Crystal & Space group & Method & Highest mode slope [cm-1/GPa] & Highest mode Gruneisen parameter & Least Gruneisen parameter of modes from 50 cm-1 & Bulk modulus [GPa] \\
\hline
PrCd3P3 & P63/mmc & DFT-r2SCAN & 8.1 & 1.76 & 0.4 & 67 \\